Simulation summary

reconstructed amorphous Al₂O₃ with OH, plus 0.9 HCl per nm², recoil ejection of AlCl from the surface, kick along the outward normal to the group fragment of 1 Al and 1 Cl as a whole, which has 4 Al-O bonds to the surface and whose Al lies 2.50 Å below the highest atom, 1.11 nm² cell at 0 K, one trajectory after a recoil of 20.39 eV; r2SCAN molecular dynamics (remark: a learned potential made the glass); kinetic energy of the fragment of 1 Al and 1 Cl along the normal (at 6.83 fs) 18.97 eV; kinetic energy of the fragment of 1 Al and 1 Cl along the normal (at 13.87 fs) 15.63 eV; kinetic energy of the fragment of 1 Al and 1 Cl along the normal (at 21.32 fs) 11.95 eV; kinetic energy of the fragment of 1 Al and 1 Cl along the normal (at 30.93 fs) 8.22 eV; kinetic energy of the fragment of 1 Al and 1 Cl along the normal (at 41.42 fs) 6.24 eV; kinetic energy of the fragment of 1 Al and 1 Cl along the normal (at 53.42 fs) 5.02 eV